DFT results

Q: What does HISS give for the F_O defect in a-Ga-Zn-O (Ga/Zn = 1/1) (first shell of the O site before the defect is introduced: Ga at 1.91 Å, Zn at 1.98, 2.00 and 2.02 Å) (remark: a learned potential made the glass; not checked against measurements; one site in one model)?
A: The reaction energy of filling the O vacancy (negative if favourable) (from ½F2, charge 0 when empty and +1 when filled, Fermi level at the conduction band minimum) is -4.90 eV and the reaction energy of filling the O vacancy (negative if favourable) (from ½F2, charge +2 when empty and +1 when filled, Fermi level at the conduction band minimum) is -4.62 eV.

Q: What does r2SCAN give for interstitial Li in monoclinic HfO2 (space group P21/c) (charge +1) (remark: such values missed their lab check, which had only other elements; the frozen core may make Hf's shifts 10 to 20% too large)?
A: The initial-state Hf 4f binding-energy shift from the perfect crystal (one atom 2.4 Å from the defect's centre) is 0.20 eV, the initial-state Hf 4f binding-energy shift from the perfect crystal (one atom 2.6 Å from the defect's centre) is 0.27 eV, the initial-state Hf 4f binding-energy shift from the perfect crystal (one atom 2.8 Å from the defect's centre) is 0.20 eV, the initial-state Hf 4f binding-energy shift from the perfect crystal (one atom 2.9 Å from the defect's centre) is 0.28 eV, the initial-state Hf 4f binding-energy shift from the perfect crystal (one atom 3.0 Å from the defect's centre) is 0.26 eV and the initial-state Hf 4f binding-energy shift from the perfect crystal (one atom 3.3 Å from the defect's centre) is 0.19 eV.